r2SCAN+rVV10 run on wurtzite-type AlN with zinc substituted on 16.7% and zirconium on 16.7% of the cation sites, (0001) film at -2% biaxial strain, one quasi-random Al32Zn8Zr8N48 cell finished: volume per cation site = 22.21 Å³, c/a ratio = 1.632, mean internal parameter u = 0.3794, mean in-plane stress (positive if tensile) = -7.3 GPa
r2SCAN+rVV10 run on La/Al co-doped SrTiO3 perovskite (1 La replacing Sr and 1 Al replacing Ti per 4 f.u.), lowest arrangement found, (001) film at +2% biaxial strain, space group P1, pseudocubic axes a ≤ b (remark: not checked against measurements; for one orientation of the dopants) finished: lattice constant a = 3.943 Å, lattice constant b = 3.943 Å, lattice constant c = 3.816 Å, volume per formula unit = 59.31 Å³, mean bond angle at the anions that join octahedra = 170.0 degrees, largest deviation of a cell angle from 90° = 0.1 degrees
PBE0-D3(BJ)/SMD//B3LYP-D4 run on aqueous Si–Si bond cleavage in Si(SiH3)F2-SiH3 (a cluster model of silicon) by H2O with the assistance of HF, 3 further explicit waters, etchant at 1 mol/L, associative path (remark: this method missed its lab check) finished: Gibbs energy barrier at 25 °C (largest rise from the reactants or any minimum reached first) = 95.4 kJ/mol, log10 of the Eyring rate per bond in s⁻¹ (25 °C, 1 mol/L of etchant) = -3.9
DFT (PBEsol) run on β-Si3N4(0001) (NH2: 6.0 nm⁻², NH: 6.0 nm⁻²), band of the Mo-N stretch of N bonded to Mo and Si (mixed with the Si-N stretch of N bonded to Mo and Si; one mode per cell) at the reacting site after the step N-MoCl4* + NH3 → N-MoCl3(NH2)* + HCl (earlier: MoCl5 binds at N-H and loses Cl as HCl; one surface proton had also moved), 1.5 nm² cell (remark: not checked against measurements; the product may have lower forms) finished: infrared intensity (per cell, field normal to the surface) = 250 km/mol
DFT (PBEsol) run on Sn at the Σ5 (310)[001] symmetric tilt grain boundary in bcc Mo, one solute atom per 0.78 nm² (remark: the same calculation in r2SCAN missed its lab check) finished: segregation energy from a substitutional site in bulk Mo (negative if bound) (most stable site) = -0.65 eV
r2SCAN+rVV10 run on ClF3 adsorbed on the hydroxylated monoclinic ZrO2 (-111) surface (4.5 bridging OH/nm²), coverage 0.75 per nm², intact (remark: not checked against measurements; at best metastable, as a reacted form is lower in r2SCAN+rVV10) finished: adsorption energy (negative if bound) = -1.68 eV
PBE0-D3(BJ)//ωB97X-D3(BJ) run on gas-phase DI channel e⁻ + TiF2Cl2 → 2e⁻ + TiF2Cl⁺ + Cl (remark: not checked against measurements) finished: thermochemical threshold energy at 0 K = 13.16 eV
r2SCAN with HSE06 band edges run on rutile (TiO2), Ga atom occupying a Ti lattice site (remark: this method missed its lab check) finished: lowest stable charge = -1 e
CCSD(T)//ωB97X-D3(BJ) run on gas-phase DI channel e⁻ + Si(SiH3)Cl → 2e⁻ + Si(SiH3)⁺ + Cl (remark: not checked against measurements) finished: thermochemical threshold energy at 0 K = 11.92 eV
transition-state theory on r2SCAN+rVV10 run on clean (100)-oriented TiN surface, (1-ethyl-1,4-cyclohexadiene)(ethylbenzene)ruthenium adsorbed on a full inhibitor layer of 3-hexyne (bound by hexyne → C6H9* + ½ H2; 2.8 per nm²), 1.78 nm² cell (remark: not checked against measurements; with estimated vibrations) finished: Arrhenius activation energy of molecular desorption (250 °C) = 0.74 eV, log10 of the prefactor of molecular desorption in s⁻¹ (250 °C) = 19.1, log10 of the rate constant of molecular desorption in s⁻¹ (150 °C) = 10.2, log10 of the rate constant of molecular desorption in s⁻¹ (250 °C) = 12.0, log10 of the rate constant of molecular desorption in s⁻¹ (350 °C) = 13.1
r2SCAN with HSE06 band edges run on Al7 B1 N8 (Cm, no. 8), interstitial Cl atom, an ordered alloy (remark: a lower state may be missing) finished: lowest stable charge = -1 e
r2SCAN+rVV10 run on AlN(10-10), with one NH2 on each top Al and one H on each top N, after adsorbing 8.6 HF per nm², 0.93 nm² cell (remark: a rebuilt layer, which a real surface needn't reach; from a provisional projection) finished: mean F-Al ICOHP (added F bonded to 1 Al) = -6.77 eV, mean F-Al bond order ICOBI (added F bonded to 1 Al) = 0.52
transition-state theory on r2SCAN+rVV10 run on bare Ru(0001), TiCl4 adsorbed on a full inhibitor layer of butanethiol (bound by BuSH → C4H9S* + ½ H2; 5.7 per nm²), less one molecule per cell,, 1.57 nm² cell, gas at 10 Pa (remark: not checked against measurements; each molecule is taken to wait as the bound ion; it binds more strongly between the inhibitors; the adsorbed precursor is ionized, so this holds only at about one per cell; with estimated vibrations) finished: log10 of the equilibrium fractional coverage by the intact molecule, ignoring reactions (250 °C) = -2.7
optB88-vdW//rev-vdW-DF2 run on WCl5 adsorbed on Si-terminated tetragonal WSi2(112) (remark: the same calculation in rev-vdW-DF2 missed its lab check) finished: adsorption energy (negative if bound) = -2.88 eV, formation energy (against W(s), HCl(g) and H2(g)) = -3.95 eV
HSE06 ΔSCF on r2SCAN+rVV10 geometries run on pristine am-InGaZnO4 surface, N atom (bonded to 2 C and Zr, and to Ga of the surface) of intact adsorbed Zr(NMe2)4, coverage 0.86 per nm² (remark: not checked against measurements; one small patch, and a learned potential made the glass; partly dissociated, with a bond stretched by over 18%) finished: core-level N 1s binding-energy shift (relative to N bonded to 2 C and Zr in gaseous Zr(NMe2)4) = 1.25 eV
RPBE ΔSCF on r2SCAN+rVV10 geometries run on adsorbate-free Rh(111), Cl atom (in Cl5W; bonded to W, and to 2 Rh of the surface) of reacted WCl6 (split into Cl5W (on Rh) and Cl (on Rh)), coverage 1.01 per nm² (remark: its lab check passed, but had no case like this; other products may be lower) finished: core-level Cl 2p3/2 binding energy (from the Fermi level, calibrated to one measured line) = 198.62 eV
PBEsol on HSE06 geometries run on monoclinic HfO2, Co atom occupying a Hf lattice site, charge -2, spin 3/2, about C1 symmetry, nucleus: Hf with 7 O at 1.97 to 2.29 Å, 3.84 Å from the atom with the most spin (remark: hardly checked against measurements for such a metal; the isotropic part lacks core polarization) finished: isotropic ¹⁷⁷Hf hyperfine coupling a = 4.84 MHz, axial ¹⁷⁷Hf hyperfine coupling b (A∥ = a + 2b) = 0.28 MHz
LAK on r2SCAN geometries run on amorphous In-Ga-Zn oxide (In:Ga:Zn = 5:1:6), O atom (bonded to 1 In, 1 Ga and 1 Zn at 1.79 to 2.11 Å), defect-free, quenched sample 2 (remark: such values missed their lab check; a learned potential made the glass) finished: quadrupole coupling C_Q of ¹⁷O = 2.98 MHz
r2SCAN-D4//ωB97X-D3(BJ) run on the gas-phase dissociative ionization e⁻ + NbF5(PH3) → NbF5⁺ + PH3 + 2 e⁻ (remark: not checked against measurements) finished: thermochemical threshold energy at 0 K = 13.68 eV
ωB97M-V//ωB97X-D3(BJ) run on dissociative electron ionisation of isolated Zr(OH)3 (products: Zr(OH)2, OH⁺, 2 e⁻) (remark: not checked against measurements; a ground state's spin is unsure) finished: thermochemical threshold energy at 0 K = 18.72 eV
rev-vdW-DF2 run on AlF(ads) on Ir(111) finished: shortest bond from adsorbate Al to surface Ir = 2.49 Å, Al-F bond length within the adsorbate = 1.65 Å
PBEsol + Boltzmann transport with a constant mean free path run on SrIrP (strontium iridium phosphide) (P213, no. 198), r2SCAN structure (remark: the same calculation in r2SCAN missed its lab check) finished: ordinary weak-field Hall coefficient at 295 K (negative if electron-like) = 9.97 ×10⁻¹⁰ m³/C
r2SCAN+rVV10 run on HfO2:Gd,Ce (Pbcn, cation fractions 6.25% Gd and 3.12% Ce, compensating V_O on 1.56% of O sites), stress-free, one quasi-random Hf29Gd2CeO63 cell (remark: not checked against measurements) finished: energy relative to the polar Pca21 phase = 91.7 meV per formula unit
HISS run on sinoite (Si2N2O), O monovacancy, net spin 1 μB at charge -1 and 0 μB at charge -2 (remark: a lower electronic state was found; such values missed their lab check) finished: relaxation energy (charge -1, from the geometry of charge -2) = 1.83 eV, Huang Rhys factor (charge -1, from the geometry of charge -2) = 35, effective phonon energy (charge -1, along the -1/-2 configuration coordinate) = 47 meV, relaxation energy (charge -2, from the geometry of charge -1) = 1.18 eV, Huang Rhys factor (charge -2, from the geometry of charge -1) = 22, effective phonon energy (charge -2, along the -1/-2 configuration coordinate) = 46 meV
HSE06 hybrid DFT run on unsaturated Si bond (backing atoms Ge, Ge, O) in the vicinity of the boundary between HfO2/SiO2 and Si0.75Ge0.25(001) constrained to the Si in-plane lattice parameter, 0.4 Å into the Si0.75Ge0.25 from interface 4, the lower (001) face of Si0.75Ge0.25 against SiO2, total charge 0, reaction: Si-H + H2O → Si-OH + H2 (remark: one path at one site in one model; the molecule starts bonded to another atom; more than one step, with one saddle converged; not checked against measurements) finished: forward barrier = 2.43 eV
HSE06 hybrid DFT run on diamond cubic Si, pair made of Sn at a substitutional site and a Si interstitial, charge +1, spin 1/2, about Cs symmetry, nucleus: Si with 6 Si at 2.43 to 2.77 Å and 1 Sn at 2.68 Å, part of the defect and with the most spin (remark: this charge is never the stable one) finished: net spin on the atom (in its Voronoi cell) = 0.245 electrons, net s spin on the atom (in its PAW sphere) = 0.010 electrons, net p spin on the atom (in its PAW sphere) = 0.086 electrons, net d spin on the atom (in its PAW sphere) = 0.006 electrons
r2SCAN + transition-state theory with a kT/h prefactor run on a regular O atom near the interface of amorphous HfO2 on amorphous InGaZnO4, 6.5 Å into the amorphous InGaZnO4 from interface 2, total charge +1, reaction: O-H → H on another O, sought towards the channel's middle (remark: one path at one site in one model; not checked against measurements) finished: log10 of the zero-point-corrected forward rate per second (at 125 °C) = 9.8, log10 of the zero-point-corrected forward rate per second (at 400 °C) = 11.3, log10 of the zero-point-corrected reverse rate per second (at 125 °C) = 4.9, log10 of the zero-point-corrected reverse rate per second (at 400 °C) = 8.4
r2SCAN on r2SCAN+rVV10 geometries run on α-quartz SiO2(0001) with 9.7 geminal silanols per nm², intact adsorbed AlCl3, coverage 0.70 per nm² finished: shift of the vacuum level by the adsorbate (relative to the adsorbate-free surface) = 0.61 eV
CCSD(T)//ωB97X-D3(BJ) run on gas-phase dissociative electron attachment e⁻ + GaMe(NMe2) → Ga(NMe2) + CH3⁻ (remark: not checked against measurements) finished: thermochemical threshold energy at 0 K = 1.04 eV
r2SCAN meta-GGA run on SiO2 on biaxially strained Si0.75Ge0.25(001) (in-plane lattice constant of Si), Si dangling bond (backed by two Si and one Ge, a model of the Pb1 centre) near the interface, 1.0 Å into the Si0.75Ge0.25 from interface 1, total charge 0, reaction: Si-H → bare Si + H in a nearby bond (remark: one path at one site in one model; the same calculation in HSE06 missed its lab check) finished: forward barrier = 2.59 eV, reverse barrier = 0.62 eV, reaction energy (final less initial state) = 1.98 eV
transition-state theory on CCSD(T)//PBE0-D3(BJ) run on the gas-phase reaction InCl2(NHMe) → InHCl2 + HN=CH2 (remark: not checked against measurements) finished: log10 of the high-pressure rate constant in s⁻¹ (200 °C) = -6.0, log10 of the high-pressure rate constant in s⁻¹ (300 °C) = -2.6, log10 of the high-pressure rate constant in s⁻¹ (400 °C) = -0.3
LDA on r2SCAN geometries run on GaN (P63mc), inclusion of four cubically stacked layers on (0001), both faces together finished: step in an electron's potential energy across the fault (going towards the cation face) = -0.352 eV